Simulation summary

* Nb3MnC [Cm]: r2SCAN meta-GGA volume per atom 15.5 Å³ per atom
* Fe₄GeO₈ [R3m, No. 160]: r2SCAN meta-GGA maximum on-site magnetic moment 3.82 μB, Js 0.83 T, energy advantage of parallel spin alignment over the best alternative arrangement -309 meV per magnetic atom